First-principles data

We ran DFT-r2SCAN on LaSb (P63/mmc) and found that its energy relative to the Pm-3m structure is -68.50 meV/atom.
We ran DFT-PBEsol on PbHfS3 (R3c) and found that its energy relative to the Pm-3m structure is -190.1 meV/atom.
We ran r²SCAN+D3(BJ) on CdAg3 (Cmcm) (remark: doubtful: it includes the strain energy of another functional's geometry) and found that its energy relative to the Pm-3m structure is 14.00 meV/atom.
When Li3N (P6/mmm) is calculated with DFT (LDA) (remark: doubtful: it includes the strain energy of another functional's geometry), the energy relative to the Pm-3m structure is -16.86 meV/atom.